Crystal & Symmetry & Case & Functional & Average volume per atom [Å^3/atom] \\
\hline
MgCdZnHgTe4 & Pmm2 & -1% uniaxial strain along [010] & PET-MAD-S 1.6 (machine-learned potential) & 33.0 \\
TaW5 & C2/m & - & r2SCAN & 16.2 \\
WCo2Al3 & P4/mmm & - & mBEEF & 12.4 \\
ordered GaP0.2As0.8 & R-3m & - & r2SCAN & 18.5 \\
InAl5P6 & C222 & (001)-plane biaxial strain: -2.25% & r2SCAN & 20.7 \\
Na4ZnAs2 & R-3m & - & PBEsol & 26.6 \\
Sr3Sc2ZrO9 & P-3m1 & - & PBEsol & 13.8 \\
Ca3TiN3 & Cmcm & - & PBEsol & 16.1 \\